Simulation summary

Calculations on a Mo atom (in ClMo; bonded to Cl, and to 4 W of the surface) of the adsorbed product of the step MoCl3* → MoCl2* + Cl* (earlier: MoCl5 dissociates at its bond to Cl, then the fragment gives Cl to the face) on clean W(110) surface (coverage 0.88 per nm²) with r²SCAN on r²SCAN+rVV10 geometries (remark: one Cl had left the Mo atom beforehand, which the equation doesn't show; the product may have lower forms) yield a Bader charge of Mo (ground state) of 0.10 e, a Bader charge of Mo (with the core hole, counting its charge) of -0.23 e and an adsorbate's gain of Bader electrons with the core hole (which overstates the charge transfer) of 1.31.
Calculations on the reaction MoCl5 → MoCl4* + Cl* at a full inhibitor layer of bis(dimethylamino)dimethylsilane (bound by SiMe2(NMe2)2 + H* → SiC4H12N* + C2H7N; 2.0 per nm²), less one molecule per cell, on amorphous TiO₂ film surface with an areal OH density of 4.1/nm² (1.46 nm² cell) with HSE06-D3(BJ)//r²SCAN+rVV10 (remark: not checked against measurements; from a constrained structure, not a true saddle; one patch of a glass that a learned potential made) yield a transition-state energy (relative to the separated reactants) of -1.42 eV, an activation barrier (from the adsorbed state) of 0.22 eV and a shift of the transition-state energy by the inhibitor (inhibited less uninhibited surface, each at its best site) of 0.15 eV.